crystal	case	method	remark	free energy of activation ΔG<sub>act</sub> (25 °C, max. rise from reactants or any prior minimum) [kJ mol⁻¹]	lg(k/s⁻¹) per bond from Eyring theory at 25 °C and c(etchant) = 1 mol/L
reaction in which H<sub>2</sub>O<sub>2</sub> in water oxidizes the silicon–tin bond of the SiGeSn model cluster SiH<sub>3</sub>-SnH<sub>3</sub>	stepwise oxidative pathway, 1 M etchant, 3 added explicit waters	ωB97M-V/C-PCM//B3LYP-D4	this method missed its lab check	121.7	-8.5